[r2SCAN-L] Cd3HgSb4As4 in R3m, +4.5% biaxial strain in the (0001) plane: near-Fermi-level density of states (DOS, window half-width ≈ 0.4 eV) = 0.319 states/eV per atom, mean biaxial stress (tension positive) = 2.259 GPa
[GGA-PBEsol] LiCu2Ni in P4/mmm: near-Fermi-level density of states (DOS, window half-width ≈ 0.4 eV) = 0.534 states/eV per atom, highest Gamma-point phonon wavenumber of the calculated cell = 463.4 cm^-1, alloy formation enthalpy from the Pm3̄m parent compounds LiCu₃ and LiNi₃ = -3.956 meV atom⁻¹
[HSE] InPd₅ in P2/m: near-Fermi-level density of states (DOS, window half-width ≈ 0.4 eV) = 0.554 states/eV per atom
[r²SCAN] TiMoSiC3 in P3m1: near-Fermi-level density of states (DOS, window half-width ≈ 0.4 eV) = 0.203 states/eV per atom
[HSE] Nb2VCuAu in I4mm: near-Fermi-level density of states (DOS, window half-width ≈ 0.4 eV) = 0.508 states/eV per atom, alloy formation enthalpy from the I4/mmm parent compounds Nb₂VAu₂ and Nb₂VCu₂ = -23.63 meV atom⁻¹
[GGA-PBEsol] ScHfRu2 in Immm: near-Fermi-level density of states (DOS, window half-width ≈ 0.4 eV) = 0.546 states/eV per atom, highest Gamma-point phonon wavenumber of the calculated cell = 271.9 cm^-1
[AM05] AlB2-type ScB2 in P6/mmm: near-Fermi-level density of states (DOS, window half-width ≈ 0.4 eV) = 0.295 states/eV per atom
[rVV10] NbTa₃Se₈ in R3m: near-Fermi-level density of states (DOS, window half-width ≈ 0.4 eV) = 0.663 states/eV per atom, highest Gamma-point phonon wavenumber of the calculated cell = 249.7 cm^-1
[r²SCAN] Ag₆TeSe₆ in R3̄m: near-Fermi-level density of states (DOS, window half-width ≈ 0.4 eV) = 0.426 states/eV per atom
[rev-vdW-DF2] BaSr3Ni4Si4 in I4mm, +2.25% biaxial strain in the (100) plane: near-Fermi-level density of states (DOS, window half-width ≈ 0.4 eV) = 0.680 states/eV per atom, mean biaxial stress (tension positive) = 1.282 GPa
[LDA] HfZrB2 in Amm2: near-Fermi-level density of states (DOS, window half-width ≈ 0.4 eV) = 0.610 states/eV per atom
[LDA] Ti₄AsPS₄ in P2/m: near-Fermi-level density of states (DOS, window half-width ≈ 0.4 eV) = 0.566 states/eV per atom